## tetragonal CdAlInSe4 (I-4)
PET-OMAD-S (machine-learned potential) results
atomic volume: 26.5 Å³ per atom